1. trigonal MnHgS2 (P3m1, no. 156), keeping the CdHgS2 lattice: PBE (remark: doubtful) density of electronic states g(E) within roughly 0.2 eV on either side of the Fermi level 0.018 states/eV per atom
2. InGa3As2Sb2 (R3m): r²SCAN (remark: doubtful) density of electronic states g(E) within roughly 0.2 eV on either side of the Fermi level 0.024 states/eV per atom
3. tetragonal ZrCuSi2 (P4/nmm, no. 129): LDA density of electronic states g(E) within roughly 0.2 eV on either side of the Fermi level 0.390 states/eV per atom
4. orthorhombic Ti2CN (Pmm2, no. 25), +0.8% [010] uniaxial strain: r²SCAN density of electronic states g(E) within roughly 0.2 eV on either side of the Fermi level 0.635 states/eV per atom, average electron speed at the Fermi level 2.517 10⁵ m/s, energy difference ΔE with respect to the unstrained lattice 0.786 meV per atom, uniaxial stress (+ tensile, − compressive) 3.265 GPa